Computed values

[r²SCAN+rVV10] double Sc-for-Al substitution, as a pair, at the (10-10)-plane 180° domain wall in wurtzite AlN, the zigzag inversion boundary IDB*, charge 0, defect at (0.333, 0.667, 0) and (-0.333, 0.333, -0.5) of the non-polar parent's cell, one defect per 93 Å² of wall: shortest bond length of Sc at its most favourable position at the domain wall = 2.02 Å, Bader partial charge of the scandium atom at its most favorable site at the domain wall = 1.88 e, shortest bond length of Sc in the energetically favoured domain = 2.03 Å, Bader partial charge of the scandium atom in its preferred domain = 1.88 e